HgGe5Si2SbAs (space group P3m1) | r2SCAN | formation energy: 0.04 eV/atom
Ca2InO4H3 (space group R3m) | HSEsol | formation energy: -1.88 eV/atom
HfZnCu2Te4 (space group P-42m) | HSE06 | formation energy: -0.60 eV/atom
ZrPb2O6 (space group Cmmm) | HSE06 | formation energy: -1.67 eV/atom